{"formula": "Hf2Ru3Sn", "sg": "P-3m1", "xc": "rev-vdW-DF2", "remark": "doubtful: the gap is so narrow that the bands may be inverted", "CBM effective mass [m₀]": 0.25}
{"formula": "monoclinic BaHBrCl", "sg": "Pm", "case": "-1% biaxial strain in the (001) plane", "xc": "GGA-PBEsol", "remark": "without LO-TO splitting", "highest-frequency Γ mode without LO–TO splitting [cm-1]": 4127}
{"formula": "tetragonal magnesium selenide", "sg": "P4₂/mnm", "xc": "CHGNet 0.3.0 (machine-learned potential)", "remark": "doubtful: the cell's symmetry or starting geometry may have kept it from a lower structure", "volume [Å³/atom]": 28}
{"formula": "orthorhombic La₂Pd₃", "sg": "Immm", "xc": "GGA-PBEsol", "volume [Å³/atom]": 22}